With DFT (LDA), we obtain for nitrogen replacing oxygen (site 1 of 3) in beta-Yb2Si2O7 (x_N = 7.14%) a density of states within about 0.4 eV of the Fermi energy of 0.243 states/eV per atom. With DFT-HSE06, we obtain for ScAgSnS3 (space group Cmcm) a computed smallest valence-to-conduction band gap at the same k-point of 1.934 eV. Calculations on VNi2 (space group C2/m) with DFT-r2SCAN yield an a of 4.329 Å, a lattice parameter b of 7.543 Å, a c-axis length of 2.509 Å, a theoretical density of 8.370 g/cm^3, an average nearest-neighbor distance ⟨dNN⟩ of 2.495 Å and a Ni–neighbour distance averaged over the 12 closest atoms of 2.505 Å. Calculations on Zr3Ta2C5 (space group C2/m) with MACE-MPA-0 (machine-learned potential) yield a bulk modulus B of 319 GPa. With DFT-PBEsol, we obtain for ThCrS3 (space group Pnma) (remark: not the ground state) an a of 7.092 Å, a lattice parameter b of 8.882 Å, a c-axis length of 5.837 Å, a theoretical density of 6.868 g/cm^3, an average nearest-neighbor distance ⟨dNN⟩ of 2.462 Å and a smallest interatomic separation of 2.328 Å. Calculations on CuSbTe (space group Pnma) with DFT-r2SCAN yield an a of 12.92 Å, a lattice parameter b of 4.337 Å and a c-axis length of 6.083 Å. Calculations on a (110)-oriented surface of La2InGe (space group Amm2) (9.4 Å thick film) with SOGGA yield a density of states within about 0.2 eV of the Fermi energy of 0.979 states/eV per atom. With DFT (LDA), we obtain for a neutral vacancy on the carbon sublattice (site 2 of 3) in SnSi5C6 (space group P-4m2) (48-atom supercell) (remark: doubtful) a computed largest gap near EF of 0.712 eV.